Simulation summary

At the r2SCAN meta-GGA level, Hf2Ta3 (001) [C2/m] (14.5 Å film) shows a work function of 3.35 eV.
At the r2SCAN meta-GGA level, perovskite NaOsO3 (100) (8.0 Å film) shows a work function of 4.73 eV.
According to r2SCAN meta-GGA, Hf3Mo2Pd (010) [Cmmm] (13.7 Å film) has a work function of 4.50 eV.
At the DFT (PBEsol) level, a (110) surface slab of MoCr (about 10 Å thick, with W for the outermost Cr) shows a work function of 5.04 eV.
According to DFT (PBEsol), RhPt2B (100) [Pmmn] (6.9 Å film) has a work function of 5.03 eV.
At the r2SCAN meta-GGA level, a (110) film of RhCu4Al5 (about 9 Å thick ({310} on the underlying cubic axes), with Ag for the outermost Cu) shows a work function of 4.18 eV.
According to DFT (PBEsol), TiMoSi (10-10) [P-62m] (11.9 Å film) has a work function of 4.31 eV.
At the DFT (PBEsol) level, Fe9Ge (010) [C2/m] (6.0 Å film) shows a work function of 4.95 eV.
According to r2SCAN meta-GGA, the (001) surface of La2NiAgZn [P21/m] (20.7 Å film) has a work function of 2.90 eV.
At the r2SCAN+SOC level, MgMo2Si2 (100) [P4/mbm] (13.2 Å film) shows a work function of 4.30 eV.
At the r2SCAN meta-GGA level, Ca3WN3 (0001) [P63/m] (12.5 Å film) (remark: doubtful) shows a work function of 2.81 eV.
At the DFT-LDA level, a (110) film of WIr (about 8 Å thick, with Al for the outermost Ir) shows a work function of 4.45 eV.
According to TASK, the (10-10) surface of ScAgSn [P63mc] (11.8 Å film) has a work function of 4.14 eV.
At the DFT-LDA level, TiV2Mo (110) [F-43m] (4.3 Å film) shows a work function of 4.78 eV.
At the r2SCAN meta-GGA level, VMo4Si3 (101) [I4/mcm] (8.6 Å film) shows a work function of 4.31 eV.
At the WC level, ScPd5Ag2 (100) [I4/mmm] (8.0 Å film) shows a work function of 4.49 eV.